Computed values

Formula; System; Method; Remark; Highest harmonic wavenumber of the defect with the host atoms frozen [cm-1]; Bader charge on that F atom [e]
F on O's site in amorphous InGaZnO4 (cooled at 270 K/ps); charge +1, as a fluoride ion, with F bonded to Zn at 2.02 Å, In at 2.04 Å; r2SCAN meta-GGA; a learned potential made the glass; 487; -0.78